DFT results

When (1,5-cyclooctadiene)(ethylcyclopentadienyl)iridium adsorbed on α-cristobalite SiO2(101) with 4.9 single silanols per nm² (coverage 0.61 × 10¹⁴ cm⁻², molecular state) is calculated with r2SCAN+rVV10, the adsorption-induced deformation energy of the surface is 0.17 eV, the adsorbate deformation energy is 0.05 eV, the interaction energy (E_int) of the distorted fragments, adsorbate and surface is -1.24 eV and the non-local dispersion part of the adsorption energy is -0.54 eV.

When an O atom (bonded to 1 In and 3 Zn; 3.90 Å from the defect) at an O vacancy holding one H (charge -1; as H on metal; the missing O was bonded to 2 In and 2 Zn; nearest metals Zn at 1.8 Å, In at 2.1 Å, Zn at 2.1 Å, In at 2.4 Å and Ga at 3.3 Å) in amorphous phase of InGaZnO4 (270 K/ps quench) is calculated with HSE06 on r2SCAN geometries (remark: such values missed their lab check; a learned potential made the glass; it may ionize in a larger cell; metals trap two of the electrons, and in HSE06 such forms are almost never as stable as charge +1), the NQCC C_Q for ¹⁷O is 1.32 MHz.

When the reaction Si-H* + Hf(NEtMe)4 → Si-NEtMe* + HfH(NEtMe)3 (Hf(NEtMe)4 = tetrakis(ethylmethylamido)hafnium) on silicon (100) surface, 2×1 dimer reconstruction, with one hydrogen atom on each dimer atom (1.18 nm² slab cell, gas phase at 10 Pa) is calculated with transition-state theory on rev-vdW-DF2//r2SCAN+rVV10 (remark: this method missed its lab check on sticking probabilities; a higher saddle may lie on the way; an unconfirmed saddle; crowded by its periodic images; from a constrained structure, not a true saddle; with estimated vibrations), the log10 of the rate constant from the adsorbed state in s⁻¹ at 250 °C is 1.4.

We ran RPBE-D3//r2SCAN+rVV10 on atomic F adsorbed on chlorinated monoclinic HfO2(-111), with 2.3 terminal Cl and 6.9 bridging Cl per nm² (coverage of 0.76 × 10¹⁴ cm⁻²) (remark: not checked against measurements) and found that its ΔE_ads (negative means binding) is -2.90 eV and its Ead referenced to 0.5 F2 is -1.92 eV.

We ran RPBE//rev-vdW-DF2 on the reaction SiSiSi* → Si2* + Si* on Ru(0001) (remark: an adsorbate's atoms are at most weakly bonded to each other) and found that its ETS − EIS, with the adsorbed reactant as initial state is 0.20 eV.

When the reaction MoOF4 → MoOF3* + F* at a full inhibitor layer of acetylacetone (enol) (bound by Hacac → C5H7O2* + ½ H2; 3.3 per nm²), less one molecule per cell, on bare Mo(110) (1.54 nm² cell, gas at 10 Pa) is calculated with transition-state theory on r2SCAN+rVV10 (remark: not checked against measurements; an upper limit; with estimated vibrations), the decadic logarithm of the reaction probability per incident molecule at 400 °C is 0.0.